Simulation summary

## α-Sn in Fd-3m
LDA results
density of states within about 0.4 eV of the Fermi level: 0.082 states/eV per atom

## cubic trititanium aluminide in Pm$\bar{3}$m, keeping the Ti$_{3}$In lattice
PBEsol results
density of states within about 0.2 eV of the Fermi level: 1.087 states/eV per atom
Drude plasma energy (mean over directions): 3.045 eV
resistivity times mean free path, ρλ (mean over directions): 13.14 10⁻¹⁶ Ω m²